| formula | symmetry | functional | formation energy [eV/atom] |
|---|---|---|---|
| Na2TiOS2 | P21/c | r2SCAN+rVV10 | -1.9 |
| Ta2WTc | Fm-3m | DFT (r2SCAN) | -0.3 |